K2Sc2PaS6 in C2/m, monoclinic; r2SCAN+rVV10; Sc quadrupolar coupling constant CQ (absolute value) 2.82 MHz; highest ν_NQR(Sc) 0.596 MHz